Compound, Case, Theory, Remark, "Solute trapping energy relative to an interstitial site in bulk Cu, negative if trapped [eV]"
N solute at the fcc Cu Σ5 (001) twist grain boundary, "solute in its most stable interstitial site, area per solute 0.64 nm²", r2SCAN meta-GGA, this method missed its lab check, -0.64